Calculations on Fe3NiB2 (space group Fmm2) with r2SCAN+rVV10 (remark: doubtful: it includes the strain energy of another functional's geometry) yield a heat of formation of -0.24 eV per atom.

Calculations on TaMo6 (space group I4/mmm) with DFT-r2SCAN yield a heat of formation of -0.08 eV per atom.